crystal	system	functional	remark	Arrhenius desorption activation energy of the intact molecule at 400 °C [eV]	lg(k_des/s⁻¹), molecular desorption, T = 250 °C	lg(k_des/s⁻¹), molecular desorption, T = 400 °C	lg(k_des/s⁻¹), molecular desorption, T = 550 °C
amorphous HfO₂ bearing 6.7 fluorine atoms per square nanometer	MoO2Cl2 adsorbed on a full inhibitor layer of (dimethylamino)trimethylsilane (bound by SiMe3(NMe2) + F* → C2H6N* + SiC3H9F; 2.5 per nm²), less one molecule per cell,, 1.19 nm² cell	transition-state theory on ωB97M-V//r2SCAN+rVV10	not checked against measurements; one patch of a glass that a learned potential made; the slab has a lower form; with estimated vibrations	1.26	5.9	8.6	10.3